Computed values

GGA-PBEsol gives cubic perovskite barium titanium oxide a ρ of 6.132 g/cm3, a mean distance to the closest neighbouring atom of 2.156 angstrom, an a of 3.982 angstrom and a mean bond length between the Ba site and its 12 nearest neighbours of 2.816 angstrom. Measurements on BaTiO3 (Pm-3m) find a density of 6.02 g/cm³ (cubic) and a = 3.98 Å (E2_1 (perovskite type)).

DFT-LDA gives 1T-chromium diselenide (+3% uniaxial strain along [11-20]) a total magnetic moment per atom of 0.8 μB/atom.

HSE06@PBE predicts that rock salt caesium fluoride has a calculated Eg^dir of 7.726 eV.

GGA-PBE predicts that Hf3Ti5Si8 [Pm] (+1.5% biaxial strain in the (001) plane) has a strain energy per atom of 6.332 meV/atom and an average in-plane stress (tensile positive) of 4.353 GPa.

PBEsol+U predicts that CoNiF4 [Cmmm] has a highest spin moment of any atom of 2.800 μ_B.

vdW-DF gives Sb2Se2Te [R-3m] a formation enthalpy of -0.2 eV atom⁻¹.

HSE06@PBE gives Cd3ZnTe4 [Cm] (+3% biaxial strain in the (001) plane) a calculated E_gap of 1.2 eV.

r2SCAN meta-GGA gives Ta2W3CN4 [Amm2] (+1% uniaxial strain along [001]) a N(E) within ~0.2 eV of EF of 0.325 states/eV per atom.

PET-OMat-S (machine-learned potential) predicts that YPtMg [P-62m] has a lowest q = 0 optical phonon frequency ν_opt (minus sign if imaginary) of 73.85 1/cm.

GGA-PBEsol gives VMo3 [Cmmm] an a of 3.095 angstrom, a cell length b of 4.415 angstrom, a c-axis length of 8.637 angstrom, a ρ of 9.531 g/cm3 and a mean distance to the closest neighbouring atom of 2.629 angstrom.

MACE-MPA-0 (machine-learned potential) gives Cu2ZnHfO4 [P-3m1] (remark: without LO-TO splitting) an ω_max(Γ) of 689 1/cm.

GGA-PBE predicts that cubic SrSnO3 [Pm-3m] has an ε(0) of 90. In the lab, SrSnO3 (Pnma) shows a static permittivity of 12 (ceramic).